Calculated properties

zinc-blende silicon carbide, Bi_C defect, net charge +1 per defect, number density 1 x 10^20/cm^3, scattering by free charge carriers excluded; PBEsol (partly with r2SCAN force constants) + T-matrix and Boltzmann transport (remark: the same calculation in r2SCAN missed its lab check on dopants that give free carriers; the defect's scattering is probably a little low); reduction of the lattice thermal conductivity at 300 K: 71 %; added thermal resistivity at 300 K: 5.0 m K/kW